Calculated properties

Formula & Symmetry & System & Functional & Remark & Result \\
\hline
PdBr2 & C2/c & - & GLLB-SC & - & hole conductivity effective mass (directional harmonic mean) 1.690 m_e \\
ordered Mg$_{0.5}$Zn$_{0.5}$Cl$_{2}$ & Cmmm & - & DFT (r2SCAN) & - & hole conductivity effective mass (directional harmonic mean) 1.573 m_e \\
Mg$_{3}$Y$_{2}$As$_{4}$ & P$\bar{4}$3m & (001)-plane biaxial strain: +1.5%, cell clamped out of plane & DFT (LDA) & - & hole conductivity effective mass (directional harmonic mean) 0.442 m_e; energy relative to the unstrained structure 4.794 meV/atom; mean in-plane stress σ$_{∥}$ (positive = tensile) 1.765 GPa \\
Li$_{2}$ScAsS$_{4}$ & C2/m & - & DFT (r2SCAN) & - & hole conductivity effective mass (directional harmonic mean) 0.701 m_e \\
Zr$_{2}$N$_{2}$S & P6$_{3}$/mmc & [1$\bar{1}$00] axis strained by +3%, remaining dimensions unchanged & DFT (r2SCAN) & - & hole conductivity effective mass (directional harmonic mean) 0.495 m_e; energy relative to the unstrained structure 10.81 meV/atom; axial stress under uniaxial loading (tensile positive) 7.682 GPa \\
GaTe & - & freestanding sheet & PBE+D3 & - & hole conductivity effective mass (directional harmonic mean) 0.351 m_e \\
AlBN$_{2}$ & Pmm2 & - & rVV10 & doubtful & hole conductivity effective mass (directional harmonic mean) 2.058 m_e \\
BaSnTi$_{2}$O$_{6}$ & Pmm2 & - & LDA+U & - & hole conductivity effective mass (directional harmonic mean) 0.647 m_e \\